We ran EV93 on the point defect Sr_Pa in tetragonal protactinium diphosphide in P4/nmm, No. 129 (site fraction 1/8) (remark: doubtful) and found that its density of states within about 0.4 eV of the Fermi level is 0.676 states/eV per atom.